formula & system & method & remark & result \\
\hline
non-crystalline HfO$_2$ carrying 6.7 OH per nm² of surface & surface Hf atom (bonded to 6 O, and to P of the adsorbate; 3.3 Å below the adsorbate-free surface's top heavy atom) beside intact adsorbed PH3, θ = 0.84 nm⁻² & r2SCAN+rVV10 & one small patch, and a learned potential made the glass & smallest bonded Hf–O distance 1.99 Å; distance from Hf to its farthest bonded O neighbor 2.26 Å; Hf–P bond length to the adsorbate 2.98 Å \\
amorphous Si$_3$N$_4$ (NH$_2$: 4.3 nm⁻², NH: 4.3 nm⁻²) & Hf atom (bonded to 4 O, and to 2 N of the surface) of intact adsorbed Hf(OMe)4, θ = 0.86 nm⁻² & r2SCAN+rVV10 & one small patch, and a learned potential made the glass; the surface is metastable, as it has a lower form & smallest bonded Hf–O distance 1.93 Å; distance from Hf to its farthest bonded O neighbor 2.22 Å; minimum Hf–N bond distance to the substrate 2.24 Å; maximum bond length r$_{max}$(Hf–N_surf) 2.51 Å; height above the topmost non-hydrogen atom of the adsorbate-free surface 0.6 Å \\
α-cristobalite SiO$_2$(101) with 4.9 Q³ silanols/nm² & Hf atom (in C5H7HfO2; bonded to 2 O and 5 C, and to O of the surface) of the adsorbed product of the step O-Hf(C5H5)(NMe2)(OH)* + H2O → O-Hf(C5H5)(OH)2* + HNMe2 (earlier: HfCp(NMe2)3 binds at O-H and loses NMe2 as HNMe2, then H2O replaces the grafted group's NMe2 with OH, releasing HNMe2), θ = 0.61 nm⁻² & r2SCAN+rVV10 & the product may have lower forms & smallest bonded Hf–O distance 1.94 Å; distance from Hf to its farthest bonded O neighbor 1.98 Å; smallest bonded Hf–C distance 2.50 Å; distance from Hf to its farthest bonded C neighbor 2.52 Å; Hf–O(surf) bond length 1.94 Å; height above the topmost non-hydrogen atom of the adsorbate-free surface 1.4 Å \\